## Sr3Ge2As4 (P2_1/c), P_As center (site 2 of 4), site fraction 1/16
DFT (PBEsol) results
substitution energy: -0.04 eV

## CaPd2Si2 (I4/mmm), As substituting for Si, 1 in 10
DFT (PBEsol) results
substitution energy: 0.03 eV